Calculations on anatase TiO2 with 1 Er for Ti and 1 F for O in 16 formula units (lowest arrangement found, stress-free, space group Pm) with HSE06 on r2SCAN+rVV10 geometries (remark: not checked against measurements; 4f levels left out) yield a computed electronic band gap of 3.7 eV.
Calculations on a selenium-on-oxygen substitution (Se<sub>O</sub>) in cubic diindium trioxide (total magnetization (μB): 1 for q = +3, 0 for q = +2, metastable minimum for q = +2) with DD-r2SCAN + one-dimensional multiphonon theory with HSE06 coupling (remark: it has rearranged away from the named sites; one charge is never the lowest (negative U); from an extrapolated curve; other routes probably dominate; such values missed their lab check badly, and real capture can be far faster) yield a direct multiphonon electron capture cross-section at 300 K, charge state +3 of 1.5e-15 cm².
Calculations on Nb on Mo's site next to P on S's site in 2H-MoS2 (P63/mmc) (2H polytype, at the measured lattice, charge 0, atom: S with 2 Mo at 2.40 Å and 1 Nb at 2.45 Å, 2.5 Å from the defect) with r2SCAN ΔSCF (remark: such values missed their lab check, which had only other elements) yield a change in sulfur 2p binding energy from its perfect-crystal value of -0.52 eV, an initial-state component of the sulfur 2p XPS chemical shift, referenced to the defect-free host of -0.52 eV and a final-state relaxation contribution to the S 2p BE shift from the perfect-lattice value of 0.00 eV.
Calculations on outward migration of H at the Si-terminated (021) surface of C49-TiSi<sub>2</sub> (axes a < c < b, the most weakly bound atom of an adsorbed layer of 9.8 H atoms/nm² (8 per cell), with the others left on the surface, from its most stable site 2.37 to 4.73 Å deep to that up to 2.37 Å deep, no tunneling) with r2SCAN+rVV10 + harmonic transition-state theory on rescaled rev-vdW-DF2 geometries and vibrations (remark: not checked against measurements; the real surface would probably be partly covered by its own adatoms; metastable, as a structure with another adatom moved lies lower; a lower minimum on the inner side makes the barrier from there higher; the saddle leads to a state with another adatom moved) yield a common logarithm of the first-order rate constant (s⁻¹) at 200 °C of 13.0, a common logarithm of the first-order rate constant (s⁻¹) at 300 °C of 13.1 and a common logarithm of the first-order rate constant (s⁻¹) at 400 °C of 13.1.